DFT results

Crystal & Symmetry & Functional & Result \\
\hline
ScTi2Ni9 & P4/mmm, tetragonal & r2SCAN meta-GGA & shear modulus 92.4 GPa; Young's modulus 239 GPa; Poisson ratio 0.29; density 7.92 g/cm³; hydrostatic bulk modulus 194 GPa; universal anisotropy index 0.71 \\
LiMgN & Pnma & r2SCAN + SOC & valence spin splitting 0.00 meV; valence spin splitting coefficient α 0.00 eV Å; conduction spin splitting 0.00 meV; conduction spin splitting coefficient α 0.00 eV Å \\
Ba3Mg4Ga4 & Immm, orthorhombic & r2SCAN meta-GGA & colour CIELAB (L*) 80; colour CIELAB (a*) 1; colour CIELAB (b*) -5; colour CIELAB (C*) 5 \\
RbLiAg2Br4 & I222, orthorhombic & r2SCAN+rVV10 & electron mass (along a) 0.33 m_e; electron mass (along b) 0.41 m_e; electron mass (along c) 0.69 m_e \\